Computed values

Task: estimate the HSE06 result for φ-AgIn2 [I4/mcm] (-2% biaxial strain in the (001) plane) (remark: without LO-TO splitting).
Answer: highest zone-center phonon frequency 162 cm-1

Task: estimate the vdW-DF result for ZrSnSSe₃ [P3m1] (remark: without LO-TO splitting).
Answer: highest zone-center phonon frequency 282 cm-1

Task: estimate the PET-MAD-S 1.6 (machine-learned potential) result for W₂Mo₂Si₇Ge [I4mm] (at 1.5 GPa) (remark: without LO-TO splitting).
Answer: highest zone-center phonon frequency 435 cm-1

Task: estimate the PBEsol result for Ba₄H₄At₃Br [I4mm] (remark: without LO-TO splitting).
Answer: highest zone-center phonon frequency 866 cm-1

Task: estimate the HSE06 result for Mn₂CoAl [P4mm] (remark: doubtful: it relaxed to a cell whose proportions differ from the given one's by over 8%; without LO-TO splitting).
Answer: highest zone-center phonon frequency 295 cm-1

Q: What does rev-vdW-DF2 give for Al₂TeSe [R3m] (remark: without LO-TO splitting)?
A: The highest zone-center phonon frequency is 435 cm-1.

Task: estimate the LDA result for SrAg5 [F-43m] (at 2 GPa) (remark: without LO-TO splitting).
Answer: highest zone-center phonon frequency 274 cm-1

Task: estimate the MACE-MPA-0 (machine-learned potential) result for LiFeZr₂O₆ [R3] (remark: without LO-TO splitting).
Answer: highest zone-center phonon frequency 656 cm-1

Q: What does PBEsol give for CsScS₂ [P6₃/mmc] (-4.5% uniaxial strain along [1-100], other dimensions held) (remark: without LO-TO splitting)?
A: The highest zone-center phonon frequency is 377 cm-1.

Task: estimate the PBEsol result for NaCuHgSiS₄ [I-4] (remark: without LO-TO splitting).
Answer: highest zone-center phonon frequency 499 cm-1

Q: What does r2SCAN give for PdPtAgIn [I4/mmm] (remark: without LO-TO splitting)?
A: The highest zone-center phonon frequency is 192 cm-1.

Task: estimate the HSE06 result for TiAuGa₂ [P4/mmm] (on the lattice of TiAuAl2) (remark: without LO-TO splitting).
Answer: highest zone-center phonon frequency 260 cm-1